Computed values

* MoP (molybdenum phosphide) in P-6m2, O bound to the P vacancy, O neighboring 3 Mo, incl. P vacancy formation, μ_O from H2O with H2 as product, μ_P from pure P: r²SCAN+rVV10 on rescaled r²SCAN geometries (remark: not checked against measurements) solution energy E_sol excluding zero-point energy 3.17 eV, energy of solution corrected for zero-point vibrations using r2SCAN frequencies 2.94 eV
* RuTi in Pm-3m, Y_Ru: RPBE on r²SCAN geometries (remark: not checked against measurements; may not be converged with the cell's size) heat of solution of yttrium (references: bulk Y and bulk Ru) 4.22 eV
* TiSi2 (titanium disilicide) in Cmcm, Br bound to the Si vacancy, lowest-energy V_Si site, Br coordination: 4 Ti + 8 Si, incl. E_f(V_Si), μ_Br from HBr with H2 released, μ_Si from pure Si: PBEsol on rescaled r²SCAN geometries (remark: not checked against measurements) solution energy E_sol excluding zero-point energy 3.43 eV, energy of solution corrected for zero-point vibrations using r2SCAN frequencies 3.43 eV
* an extra Y atom in organosilicate glass (SiCOH) with one methyl group to each Si, charge 0, mean over cells' lowest sites: PBEsol on r²SCAN geometries (remark: not checked against measurements; the glass is a bond-switching model) heat of solution relative to bulk Y 1.09 eV, solution energy referenced to the isolated Y atom -3.52 eV
* Ta2N in P-31m, Cd on Ta's site: PBEsol on r²SCAN geometries (remark: not checked against measurements) heat of solution of cadmium (references: bulk Cd and bulk Ta) 3.34 eV
* NiAl (nickel monoaluminide) in Pm-3m, Al-site vanadium, chemical potentials bounded by the elemental phases or spontaneous vacancy formation, competing compounds not considered: optB86b-vdW on r²SCAN geometries (remark: not checked against measurements) solution energy of V under Ni-rich conditions, relative to bulk V -0.04 eV, solution energy of V under Al-rich conditions, relative to bulk V 1.03 eV
* an extra K atom in amorphous TiN, relaxed from the largest voids, mean over sites: PBEsol on r²SCAN geometries (remark: not checked against measurements; a learned potential made the glass; the glass settled further at some sites; an estimate, as the glass settled further at some sites) heat of solution relative to bulk K 2.42 eV
* TaSi2 (tantalum disilicide) in P6_222, Y_Si: RPBE on r²SCAN geometries (remark: not checked against measurements) heat of solution of yttrium (references: bulk Y and bulk Si) 3.01 eV
* WN in Pm-3m, Re on W's site, rich limits set by the pure elements or spontaneous vacancies, ignoring other compounds: DFT (r2SCAN) (remark: not checked against measurements) solution energy of Re under W-rich conditions, relative to bulk Re 0.72 eV, solution energy of Re under N-rich conditions, relative to bulk Re -0.24 eV
* lanthanum interstitial in amorphous Ru50Zr50, relaxation started from the biggest holes in the network, averaged over sites: RPBE on r²SCAN geometries (remark: not checked against measurements; a learned potential made the glass) heat of solution relative to bulk La 1.20 eV, saddle-point solution energy of the lowest-barrier hop vs. bulk La 2.53 eV
* AuAl2 (purple plague) in Fm-3m, Ta_Au: optB86b-vdW on r²SCAN geometries (remark: not checked against measurements) heat of solution of tantalum (references: bulk Ta and bulk Au) 4.03 eV
* TaN (tantalum nitride) in P-62m, Ru_Ta, most favorable crystallographically distinct site, rich conditions limited only by the pure elements or spontaneous vacancies, no other intermetallics or compounds included: PBEsol on r²SCAN geometries (remark: not checked against measurements; may not be converged with the cell's size) solution energy of Ru under Ta-rich conditions, relative to bulk Ru 3.28 eV, solution energy of Ru under N-rich conditions, relative to bulk Ru 0.60 eV
* ZrC in Fm-3m, B trapped at a vacancy of Zr, B next to 4 C, host C displaced off the lattice sites, including the vacancy's formation, B taken from α-rhombohedral B, removed Zr referred to the pure element: RPBE on rescaled r²SCAN geometries (remark: not checked against measurements) solution energy E_sol excluding zero-point energy 5.90 eV
* ZrSi2 (zirconium disilicide) in Cmcm, Nb_Si, energetically preferred site among the inequivalent ones: PBEsol on r²SCAN geometries (remark: not checked against measurements) heat of solution of niobium (references: bulk Nb and bulk Si) 1.63 eV
* TiSi (titanium monosilicide) in Pnma, K_Si, chemical potentials bounded by the elemental phases or spontaneous vacancy formation, competing compounds not considered: RPBE on r²SCAN geometries (remark: not checked against measurements) solution energy of K under Ti-rich conditions, relative to bulk K 5.41 eV, solution energy of K under Si-rich conditions, relative to bulk K 6.89 eV
* IrSi (iridium monosilicide) in Pnma, Re_Ir: optB86b-vdW on r²SCAN geometries (remark: not checked against measurements) heat of solution of rhenium (references: bulk Re and bulk Ir) 1.40 eV
* non-crystalline ZnSnO3, one H2 molecule, deepest energy well in a single cell, centered 2.42 Å from the closest atom of the undisturbed matrix, with a closest contact of 2.18 Å between H and O: r²SCAN on r²SCAN+rVV10 geometries (remark: not checked against measurements; a learned potential made the glass; for the intact gas, which may also react with the glass) incorporation energy relative to the isolated gas species (negative if bound) 0.25 eV
* IrAl in Pm-3m, Co_Ir: PBEsol on r²SCAN geometries (remark: not checked against measurements; may not be converged with the cell's size) heat of solution of cobalt (references: bulk Co and bulk Ir) 0.49 eV
* V2AlC (vanadium aluminum carbide) in P6_3/mmc, Sn_i: RPBE on r²SCAN geometries (remark: not checked against measurements; it pushes an atom of Al off its site) heat of solution of Sn from bulk tin 4.03 eV
* TiAl3 (titanium trialuminide) in I4/mmm, Sb_Ti: optB86b-vdW on r²SCAN geometries (remark: not checked against measurements) heat of solution of antimony (references: bulk Sb and bulk Ti) 3.40 eV
* an extra Al atom in amorphous La2Hf2O7, charge +1, Fermi level at mid-gap, mean over cells' lowest sites: PBEsol on r²SCAN geometries (remark: not checked against measurements; a learned potential made the glass; charge or spin leaves the guest in some cells) heat of solution relative to bulk Al -0.54 eV, solution energy referenced to the isolated Al atom -4.35 eV
* RuSi (ruthenium monosilicide) in Pm-3m, W_Si, chemical potentials bounded by the elemental phases or spontaneous vacancy formation, competing compounds not considered: PBEsol on r²SCAN geometries (remark: not checked against measurements; may not be converged with the cell's size) solution energy of W under Ru-rich conditions, relative to bulk W 2.12 eV, solution energy of W under Si-rich conditions, relative to bulk W 3.04 eV
* VN (vanadium nitride) in P-6m2, Rh_N: optB86b-vdW on r²SCAN geometries (remark: not checked against measurements; may not be converged with the cell's size) dissolution energy of Rh with bulk Rh and N2 as reference states 9.27 eV
* MoC (molybdenum monocarbide) in P-6m2, Ga_C, chemical potentials bounded by the elemental phases or spontaneous vacancy formation, competing compounds not considered: optB86b-vdW on r²SCAN geometries (remark: not checked against measurements) solution energy of Ga under Mo-rich conditions, relative to bulk Ga 4.38 eV, solution energy of Ga under C-rich conditions, relative to bulk Ga 4.83 eV
* HfC (hafnium carbide) in Fm-3m, Os_i: PBEsol on r²SCAN geometries (remark: not checked against measurements) heat of solution of Os from bulk osmium 9.63 eV
* molybdenum interstitial in amorphous La2Si2O7, charge state q = +1, electron chemical potential at midgap, average over the cells' most stable sites: DFT (r2SCAN) (remark: not checked against measurements; a learned potential made the glass) heat of solution relative to bulk Mo 2.73 eV, solution energy referenced to the isolated Mo atom -2.89 eV
* interstitial Ni in 42% H a-SiC:H, charge state q = +2, electron chemical potential at midgap, average over the cells' most stable sites: r²SCAN+rVV10 on r²SCAN geometries (remark: not checked against measurements; the glass is a bond-switching model) heat of solution relative to bulk Ni 3.85 eV, solution energy referenced to the isolated Ni atom -0.99 eV
* NbN (niobium nitride) in P-6m2, Ga_i: optB86b-vdW on r²SCAN geometries (remark: not checked against measurements) heat of solution of Ga from bulk gallium 9.54 eV
* W2C (ditungsten carbide) in P-31m, Nb_W, chemical potentials bounded by the elemental phases or spontaneous vacancy formation, competing compounds not considered: PBEsol on r²SCAN geometries (remark: not checked against measurements) solution energy of Nb under W-rich conditions, relative to bulk Nb -1.01 eV, solution energy of Nb under C-rich conditions, relative to bulk Nb -1.12 eV
* excess Ir atom dissolved in P-doped SiO2 glass with P:Si of 1:8, charge state q = +1, electron chemical potential at midgap, average over the cells' most stable sites: DFT (r2SCAN) (remark: not checked against measurements; the glass is a bond-switching model) heat of solution relative to bulk Ir 5.21 eV, solution energy referenced to the isolated Ir atom -1.89 eV
* Ta5N6 in P6_3/mcm, Pd_Ta, energetically preferred site among the inequivalent ones: DFT (r2SCAN) (remark: not checked against measurements; the ideal crystal is unstable in this method) heat of solution of palladium (references: bulk Pd and bulk Ta) 3.17 eV
* an extra Pd atom in hydrogenated amorphous silicon carbonitride (SiCN:H) with 39% H, charge +2, Fermi level at mid-gap, mean over cells' lowest sites: HSE06 on r²SCAN geometries (remark: not checked against measurements; the glass is a bond-switching model; the glass settled further in some cells) solution energy referenced to the isolated Pd atom 0.56 eV